Computed values

Formula  Symmetry  Theory  Remark  ΔH_mix relative to HfTaS2Se2 (P2/m) and HfVS2Se2 (P2/m) [meV per atom]
Hf2 S4 Se4 Ta1 V1  C2/m  DFT-LDA  doubtful: it includes the strain energy of another functional's geometry  4.583